crystal, system, method, remark, result
"(001) face of silicon (2×1 structure, rest of the surface covered with H)", "band of the bend of H bonded to Ge and Si (mixed with the bend of GeH bonded to two Si; the lower in wavenumber of 2 such; one mode per cell) at the reacting site after the step Cl* + H* → HCl(g) (with both atoms from the first of two neighbouring top atoms that aren't dimerised (SiH-Cl and GeH-H); each site atom also has an outer H), simulation cell of 2.4 nm²", rev-vdW-DF2, the product may have lower forms, harmonic frequency 572 cm-1
bare TiN(100) surface, "reaction MoO2Cl2 → MoO2Cl* + Cl* at a full inhibitor layer of pyridine (bound by pyridine → C5H4N* + ½ H2; 4.5 per nm²), 1.78 nm² periodic slab, gas held at 10 Pa", transition-state theory on r2SCAN+rVV10, "not checked against measurements; from a constrained structure, not a true saddle; the adsorbed precursor is ionized, so this holds only at about one per cell; the top may be a constrained point on the way into the layer; with estimated vibrations", "Arrhenius activation energy referenced to the adsorbed state at 400 °C 0.57 eV; log10 of the pre-exponential factor for the reaction from the adsorbed state in s⁻¹ at 400 °C 12.0; decadic logarithm of the rate coefficient in s⁻¹ for reaction out of the adsorbed state at 400 °C 7.7; log10(forward TOF / s⁻¹) at 400 °C, without the back reaction 3.4"